{"compound": "MnFeRuO6 (manganese iron ruthenium oxide)", "space_group": "P312", "method": "r2SCAN+U", "bulk modulus K [GPa]": 198}
{"compound": "Li9ZnFe10Se12S8", "space_group": "I-4", "method": "r2SCAN+U+rVV10", "volumetric mass density [g cm⁻³]": 3.62}
{"compound": "Fe3AlO6 (iron aluminum oxide)", "space_group": "Pna21", "method": "r2SCAN+U", "volume [A^3/atom]": 10.2}
{"compound": "Li2GeIrO6", "space_group": "P2/c", "method": "r²SCAN", "calculated band gap E_g [eV]": 0.50}
{"compound": "CaBiPO4Cl2", "space_group": "P21", "method": "r2SCAN+rVV10", "calculated band gap E_g [eV]": 3.82}
{"compound": "α-molybdenum monoboride", "method": "r²SCAN", "volumetric mass density [g cm⁻³]": 8.61, "decomposition energy (negative if stable) [meV per atom]": -107, "cohesion energy [eV atom⁻¹]": 6.44, "density of states at the Fermi level [per eV per atom]": 0.31, "expt.": "density 8.65 g/cm³ (α)"}
{"compound": "Sn2PO4F", "space_group": "P-1", "method": "r2SCAN+rVV10", "ΔH_f [eV atom⁻¹]": -2.10}
{"compound": "MgBeO2 (magnesium beryllium oxide)", "space_group": "I-42d", "method": "r²SCAN", "ΔH_f [eV atom⁻¹]": -2.83}